Simulation summary

Q: What does ωB97M-V//ωB97X-D3(BJ) give for the electron-attachment-induced cleavage of vapor-phase OsO3F2 into neutral OsO2F2 and the atomic oxygen anion (remark: not checked against measurements; far from the other functionals)?
A: The thermochemical threshold E_th(0 K) is 1.57 eV.